## Zr2TiS3Se3, Sc substituting for Zr (next to 3 S and 3 Se) in a sheet, 1 in 6
HSE06 results
remark: doubtful: it includes the strain energy of another functional's geometry
substitution energy E_sub: 0.60 eV

## alpha-GeSe (Pnma), S substituting for Se, 1 in 16
LDA results
remark: doubtful: it relaxed to a cell whose proportions differ from the given one's by over 8%
substitution energy E_sub: -0.29 eV